First-principles data

Q: What does r2SCAN+rVV10 give for monoclinic CsGaSb2 (C2/c, monoclinic)?
A: The hole mass (at 8° from [10−1]) is 0.52 m_e, the hole mass (along b) is 1.4 m_e and the hole mass (at 9° from [101]) is 2.3 m_e.

Task: estimate the r2SCAN+rVV10 result for triclinic C10H13AgO2S2 (P-1, triclinic).
Answer: hole mass (along a) 0.72 m_e and hole mass (at 12° from the normal to the ac plane) 22 m_e

Q: What does r²SCAN give for Sr2MnMoN4 (Pmmn)?
A: The hole mass (along b) is 0.47 m_e, the hole mass (along c) is 3.5 m_e and the hole mass (along a) is 7.7 m_e.

Task: estimate the r²SCAN result for zircon-type TbAsO4.
Answer: hole mass (in the ab plane) 2.5 m_e and hole mass (along c) 6.0 m_e

Q: What does r2SCAN+U give for monoclinic CoMnSc2O6 (P2_1/c, monoclinic)?
A: The hole mass (along a) is 1.1 m_e, the hole mass (along b) is 1.4 m_e and the hole mass (normal to the ab plane) is 37 m_e.

Task: estimate the r2SCAN+rVV10 result for rhombohedral CmI3 (R-3, rhombohedral).
Answer: hole mass (in the ab plane) 2.8 m_e and hole mass (along c) 0.57 m_e

Task: estimate the r²SCAN result for Co3IrSb12 (R-3).
Answer: hole mass (in the ab plane) 0.11 m_e and hole mass (along c) 0.087 m_e

Task: estimate the r²SCAN result for orthorhombic YVO2(SeO3)2 (Aem2, orthorhombic).
Answer: hole mass (along c) 1.0 m_e and hole mass (along b) 1.9 m_e

Q: What does r2SCAN+rVV10 give for rhombohedral CO2 (R-3c, rhombohedral)?
A: The hole mass (in the ab plane) is 9.0 m_e and the hole mass (along c) is 7.9 m_e.

Task: estimate the r²SCAN result for monoclinic Pm3OSF5 (Pm, monoclinic).
Answer: hole mass (along b) 1.7 m_e, hole mass (at 10° from c) 8.2 m_e and hole mass (at 10° from the normal to the bc plane) 24 m_e

Q: What does r²SCAN give for monoclinic LuRhF7 (P2_1, monoclinic)?
A: The hole mass (at 2° from [101]) is 18 m_e and the hole mass (along b) is 18 m_e.

Q: What does r2SCAN+rVV10 give for Gd4Po3S4 (C2/m)?
A: The hole mass (at 7° from [10−1]) is 0.19 m_e, the hole mass (at 7° from [101]) is 0.76 m_e and the hole mass (along b) is 3.7 m_e.

Q: What does r2SCAN+rVV10 give for Rb2S5 (P212121)?
A: The hole mass (along a) is 3.9 m_e, the hole mass (along b) is 4.9 m_e and the hole mass (along c) is 35 m_e.

Q: What does r2SCAN+rVV10 give for monoclinic CsNaCeS3 (P2_1/m, monoclinic)?
A: The hole mass (along b) is 2.6 m_e, the hole mass (along [101]) is 3.8 m_e and the hole mass (at 7° from [10−1]) is 10 m_e.

Task: estimate the r²SCAN result for monoclinic Nd3VO4Se3 (Pm, monoclinic).
Answer: hole mass (along a) 2.5 m_e and hole mass (along b) 7.8 m_e

Q: What does r2SCAN+rVV10 give for CsTmS2 (P63/mmc)?
A: The hole mass (in the ab plane) is 0.81 m_e and the hole mass (along c) is 10 m_e.